{"compound": "Re3Cr2", "space_group": "P4/mmm", "method": "HSE06 hybrid DFT", "electronic DOS in a window of about ±0.2 eV centered on the Fermi energy [states/eV per atom]": 0.594}
{"compound": "Mg2Ni3Si Laves phase", "system": "uniaxial strain ∥ [0001]: -3%, transverse dimensions constant", "method": "r2SCAN meta-GGA", "electronic DOS in a window of about ±0.2 eV centered on the Fermi energy [states/eV per atom]": 0.339, "E_strain [meV/atom]": 11.38, "uniaxial stress σ (positive in tension) [GPa]": -9.456}
{"compound": "B2Al2NP3", "space_group": "P3m1", "system": "-1% [11-20] uniaxial strain", "method": "AM05", "electronic DOS in a window of about ±0.2 eV centered on the Fermi energy [states/eV per atom]": 0.096}
{"compound": "La2Au6Zn", "space_group": "P-3m1", "method": "DFT (PBEsol)", "electronic DOS in a window of about ±0.2 eV centered on the Fermi energy [states/eV per atom]": 0.448}
{"compound": "Ag9Li", "space_group": "Pmmm", "method": "HSE06 hybrid DFT", "remark": "doubtful: the k-mesh, or the interpolation on it, may be too coarse", "electronic DOS in a window of about ±0.2 eV centered on the Fermi energy [states/eV per atom]": 0.238}
{"compound": "Zr3Se2Te4", "space_group": "P-3m1", "system": "-0.75% biaxial strain in the (0001) plane", "method": "SOGGA", "electronic DOS in a window of about ±0.2 eV centered on the Fermi energy [states/eV per atom]": 0.303}
{"compound": "Heusler MnCo2Si", "space_group": "Fm-3m", "system": "+2.4% biaxial strain in the (001) plane", "method": "HSE06 hybrid DFT", "electronic DOS in a window of about ±0.2 eV centered on the Fermi energy [states/eV per atom]": 0.227, "spin polarisation near the Fermi level [%]": 51.06, "maximum site-projected spin moment [μ_B]": 3.476, "measured": "unstrained MnCo2Si (L21, Fm-3m): ordered moment 3.6 μB (for Mn)"}
{"compound": "W3VCrN5", "space_group": "R3m", "system": "at 4.5 GPa", "method": "DFT (PBEsol)", "remark": "not the ground state", "electronic DOS in a window of about ±0.2 eV centered on the Fermi energy [states/eV per atom]": 0.616, "spin polarisation near the Fermi level [%]": 13.88, "maximum site-projected spin moment [μ_B]": 2.344}
{"compound": "ordered Ta0.5Nb0.5Pd2", "space_group": "Cmmm", "method": "r2SCAN+SOC", "electronic DOS in a window of about ±0.2 eV centered on the Fermi energy [states/eV per atom]": 0.520}
{"compound": "ZrRuMnAl", "space_group": "F-43m", "system": "-1.6% uniaxial strain along [001]", "method": "DFT (PBEsol)", "electronic DOS in a window of about ±0.2 eV centered on the Fermi energy [states/eV per atom]": 1.081, "avg. Fermi velocity vF [10⁵ m/s]": 1.686, "spin polarisation near the Fermi level [%]": -89.99, "maximum site-projected spin moment [μ_B]": 1.945, "MAE per atom (> 0 for easy axis) [meV/atom]": -0.040, "MAE density (easy axis if positive) [MJ/m³]": -0.432}
{"compound": "CdO", "space_group": "Fm-3m", "method": "DFT-LDA", "electronic DOS in a window of about ±0.2 eV centered on the Fermi energy [states/eV per atom]": 0.243, "avg. Fermi velocity vF [10⁵ m/s]": 2.343}
{"compound": "Ag2Cu3Al5", "space_group": "Cm", "method": "DFT-LDA", "electronic DOS in a window of about ±0.2 eV centered on the Fermi energy [states/eV per atom]": 0.230}
{"compound": "RhCo5Ni4", "space_group": "P3m1", "method": "MS-PBEl", "electronic DOS in a window of about ±0.2 eV centered on the Fermi energy [states/eV per atom]": 0.775, "spin polarisation near the Fermi level [%]": -56.87, "maximum site-projected spin moment [μ_B]": 1.953}
{"compound": "PdPtNi6", "space_group": "P-6m2", "system": "FM spin arrangement", "method": "r2SCAN meta-GGA", "electronic DOS in a window of about ±0.2 eV centered on the Fermi energy [states/eV per atom]": 1.692, "spin polarisation near the Fermi level [%]": -83.98, "maximum site-projected spin moment [μ_B]": 0.818}
{"compound": "Hf2Ti2IrCu", "space_group": "P4/mmm", "method": "vdW-DF-C09", "electronic DOS in a window of about ±0.2 eV centered on the Fermi energy [states/eV per atom]": 0.481}
{"compound": "Hf2MoPt", "space_group": "P4/mmm", "method": "PBEsol+SOC", "electronic DOS in a window of about ±0.2 eV centered on the Fermi energy [states/eV per atom]": 0.708, "avg. Fermi velocity vF [10⁵ m/s]": 3.922}
{"compound": "Mn5In2Al", "space_group": "I4/mmm", "method": "rVV10", "electronic DOS in a window of about ±0.2 eV centered on the Fermi energy [states/eV per atom]": 0.749, "spin polarisation near the Fermi level [%]": -17.82, "Voigt–Reuss–Hill shear modulus [GPa]": 60.67, "Young's modulus E in the Hill approximation [GPa]": 156.2, "c11 [GPa]": 193.8, "c12 [GPa]": 91.45}
{"compound": "Mg3LaHf2", "space_group": "P4/mmm", "method": "r2SCAN meta-GGA", "remark": "doubtful", "electronic DOS in a window of about ±0.2 eV centered on the Fermi energy [states/eV per atom]": 0.936}
{"compound": "Mo2In2C", "space_group": "P63/mmc", "method": "BEEF-vdW", "electronic DOS in a window of about ±0.2 eV centered on the Fermi energy [states/eV per atom]": 0.552}
{"compound": "Co5CuAl4", "space_group": "P4/mmm", "system": "under 5 GPa pressure", "method": "r2SCAN meta-GGA", "electronic DOS in a window of about ±0.2 eV centered on the Fermi energy [states/eV per atom]": 0.546, "spin polarisation near the Fermi level [%]": -53.19, "maximum site-projected spin moment [μ_B]": 0.950}
{"compound": "Ir3PdNi4", "space_group": "Pmm2", "system": "at the lattice parameters of Co3PdNi4", "method": "HSE06 hybrid DFT", "electronic DOS in a window of about ±0.2 eV centered on the Fermi energy [states/eV per atom]": 0.664}
{"compound": "Nb5Ga2C3", "space_group": "R-3m", "method": "DFT (PBEsol)", "electronic DOS in a window of about ±0.2 eV centered on the Fermi energy [states/eV per atom]": 0.330}
{"compound": "L10 AuCu", "system": "-0.8% [110] uniaxial strain", "method": "r2SCAN meta-GGA", "electronic DOS in a window of about ±0.2 eV centered on the Fermi energy [states/eV per atom]": 0.287, "E_strain [meV/atom]": 0.188, "uniaxial stress σ (positive in tension) [GPa]": -0.565}
{"compound": "FeTi2Ga2", "space_group": "P4/mbm", "method": "PBEsol+SOC", "electronic DOS in a window of about ±0.2 eV centered on the Fermi energy [states/eV per atom]": 0.621, "maximum site-projected spin moment [μ_B]": 1.576, "largest orbital moment magnitude on any atom [μ_B]": 0.046}